First-principles data

| formula | symmetry | system | functional | result | experiment |
|---|---|---|---|---|---|
| PbZn4Se2Te3 | R3m | - | TASK | computed E$_g$^dir 1.633 eV | - |
| tetragonal In$_4$C$_2$SSe | I$\bar{4}$, #82 | - | PBE0 | computed E$_g$^dir 1.869 eV | - |
| monoclinic KLa$_2$NbO$_6$ | C2/m, #12 | (010) in-plane biaxial strain of +3%, no out-of-plane cell relaxation | r2SCAN meta-GGA | computed E$_g$^dir 4.154 eV | - |
| monoclinic BiSbV$_2$O$_8$ | P2, #3 | +3% (100) biaxial strain | DFT (PBEsol) | computed E$_g$^dir 2.448 eV | - |
| hexagonal RbBaSb | P6$_3$/mmc, #194 | - | HSE06 hybrid DFT | computed E$_g$^dir 0.455 eV; hole effective mass (harmonic mean over directions) 0.188 mₑ | - |
| α-silver gallium oxide | R$\bar{3}$m, #166 | +2.25% [1$\bar{1}$00]/[11$\bar{2}$0] shear strain | HSE06 hybrid DFT | computed E$_g$^dir 3.457 eV | unstrained AgGaO2 (β, cristobalite structure, Pna21): band gap 2.18 eV |
| In3Ga2P4Sb | Cm | +2.25% shear strain between [100] and [010] | r2SCANh | computed E$_g$^dir 1.327 eV; E(ε) − E(0) 1.209 meV per atom; τ$_{shear}$ 0.690 GPa | - |
| CdBe4S2Se3 | Imm2 | +3% uniaxial strain along [010], other dimensions held | HSE06 hybrid DFT | computed E$_g$^dir 3.116 eV | - |
| monoclinic SnPbS$_2$ | Pm, #6 | - | HSE06 hybrid DFT | computed E$_g$^dir 1.553 eV | - |
| rhombohedral YGaCO | R$\bar{3}$m, #166 | same cell size and shape as YAlCO | HSE06 hybrid DFT | computed E$_g$^dir 2.616 eV | - |
| Sc2PbSnO6 | R3 | - | HSE06 hybrid DFT | computed E$_g$^dir 3.578 eV | - |
| MgTe | F-43m | +2.4% uniaxial strain along [110], other dimensions held | HSE06 hybrid DFT | computed E$_g$^dir 3.082 eV | unstrained MgTe (zincblende, F-43m): band gap 3.4 eV (direct, low temperature) |